Computed values

## grain boundary diffusion of Zn along the Σ7 (321)[1̄11] symmetric tilt boundary in fcc Al
RPBE results
remark: the same calculation in r2SCAN missed its lab check
substitutional zinc energy relative to the most stable zinc state there: 0.00 eV
relative stability of the Zn_Al–V_Al pair (energy above the most stable Zn state there): 0.31 eV
ΔE_int for Zn (interstitial or interstitialcy, relative to the most stable Zn state there): 0.26 eV

## Zn grain-boundary diffusion in fcc Cu along the Σ5 (310)[001] symmetric tilt boundary
DFT-PBEsol results
remark: the same calculation in r2SCAN missed its lab check
substitutional zinc energy relative to the most stable zinc state there: 0.00 eV
relative stability of the Zn_Cu–V_Cu pair (energy above the most stable Zn state there): 0.65 eV
ΔE_int for Zn (interstitial or interstitialcy, relative to the most stable Zn state there): 0.30 eV